At the SevenNet-0 (machine-learned potential) level, Ni3Fe(100) in Pmmn (6.1 Å film) shows a surface energy per unit area of 1.74 J m⁻².
At the DFT-PBEsol level, the (110) surface of MnAu2 in I4/mmm (4.7 Å film) shows a surface energy per unit area of 1.17 J m⁻².
At the DFT-r2SCAN level, TiNiSi4(11-20) in R-3m (9.1 Å film) shows a surface energy per unit area of 1.55 J m⁻².
At the DFT-PBEsol level, dicalcium nitride(11-20) in R-3m (8.9 Å film) shows a surface energy per unit area of 0.90 J m⁻².
At the PET-OMAD-S (machine-learned potential) level, rutile tungsten dioxide(100) in P4_2/mnm (12.5 Å film) shows a surface energy per unit area of 1.66 J m⁻².
According to DFT-r2SCAN, the (101) surface of Zr2Al in I4/mcm (16.9 Å film) has a surface energy per unit area of 1.77 J m⁻².
According to rigid-ion Morse (force field), rutile stannic oxide(100) (7.2 Å film) has a surface energy per unit area of 2.19 J m⁻².
At the DFT-r2SCAN level, the (11-20) surface of CdHgSSe in R3m (4.3 Å film) shows a surface energy per unit area of 0.25 J m⁻².
According to DFT-r2SCAN, Mg3SSe2(10-10) in P-3m1 (6.6 Å film) has a surface energy per unit area of 1.06 J m⁻².
At the PBE+D3(BJ) level, the (110) surface of Ba3Sr in Fm-3m (3.4 Å film) (remark: doubtful: it includes the strain energy of another functional's geometry) shows a surface energy per unit area of 0.44 J m⁻².
According to SevenNet-0 (machine-learned potential), Mg2Zn3S3Se2(11-20) in R3m (3.9 Å film) has a surface energy per unit area of 0.32 J m⁻².
At the DFT-r2SCAN level, Ni2InBi(100) in Pmn2_1 (8.0 Å film) (remark: doubtful: it includes the strain energy of another functional's geometry) shows a surface energy per unit area of 0.90 J m⁻².
According to DFT-r2SCAN, NiAs-type SnCu(11-20) in P6_3/mmc (8.2 Å film) (remark: doubtful: it includes the strain energy of another functional's geometry) has a surface energy per unit area of 0.92 J m⁻².
At the DFT-PBE level, zincblende cuprous chloride(110) in F-43m (9.6 Å film) shows a surface energy per unit area of -0.02 J m⁻².
According to DFT-r2SCAN, NaSnP(11-20) in P6_3mc (5.9 Å film) has a surface energy per unit area of 0.58 J m⁻².
According to DFT-PBEsol, MoCrSi2(001) in P2_1 (9.4 Å film) has a surface energy per unit area of 2.50 J m⁻².
At the DFT-PBEsol level, ilmenite-type magnesium metagermanate(0001) in R-3 (18.6 Å film) (remark: doubtful: it includes the strain energy of another functional's geometry) shows a surface energy per unit area of 0.99 J m⁻².
According to RPBE, chromium metal(110) in Im-3m (10.1 Å film) (remark: doubtful) has a surface energy per unit area of 3.20 J m⁻². When Cr (bcc, Im-3m) is measured, the mean surface energy is 2.2 J/m².
According to DFT-r2SCAN, Sr3CrN3(0001) in P6_3/m (5.3 Å film) (remark: doubtful: it includes the strain energy of another functional's geometry) has a surface energy per unit area of 0.70 J m⁻².
According to DFT (LDA), ordered Mg0.5Zn0.5O(11-20) in R-3m (7.6 Å film) (remark: doubtful: it includes the strain energy of another functional's geometry) has a surface energy per unit area of 2.09 J m⁻².
At the MEAM (force field) level, the (11-20) surface of FePd in P-6m2 (4.1 Å film) shows a surface energy per unit area of 2.01 J m⁻².
According to DFT-PBEsol, the (111) surface of L12 PrPt3 in Pm-3m (4.7 Å film) has a surface energy per unit area of 1.48 J m⁻².
According to DFT-r2SCAN, marcasite-type iron diselenide(010) (14.5 Å film) (remark: doubtful) has a surface energy per unit area of 1.11 J m⁻².
At the PW91 level, WSBr(001) in F-43m (10.1 Å film) (remark: doubtful: it includes the strain energy of another functional's geometry) shows a surface energy per unit area of 0.32 J m⁻².
At the DFT (LDA) level, PbCdSSe(11-20) in R3m (8.0 Å film) shows a surface energy per unit area of 0.39 J m⁻².
According to PBE+D2, bcc potassium metal(111) (7.6 Å film) (remark: doubtful: it includes the strain energy of another functional's geometry) has a surface energy per unit area of 0.15 J m⁻². Experiment gives K (bcc, Im-3m) a mean surface energy of 0.149 J/m².
At the PET-OMat-S (machine-learned potential) level, the (010) surface of CoNiSi2 in Pmn21 (10.4 Å film) shows a surface energy per unit area of 2.36 J m⁻².
At the PET-OMAD-S (machine-learned potential) level, the (11-20) surface of AlB3N4 in P3m1 (5.4 Å film) shows a surface energy per unit area of 0.53 J m⁻².
According to DFT-PBE, the (100) surface of Sc5InN6 in C2/m (14.4 Å film) has a surface energy per unit area of 2.59 J m⁻².
At the DFT-PBE level, the (11-20) surface of Ga3Al2As5 in R3m (8.1 Å film) shows a surface energy per unit area of 0.60 J m⁻².
At the MEAM (force field) level, L12 TiPt3(111) (6.8 Å film) shows a surface energy per unit area of 2.23 J m⁻².
According to DFT-PBE, NbMo5(100) in P2/m (8.3 Å film) has a surface energy per unit area of 3.10 J m⁻².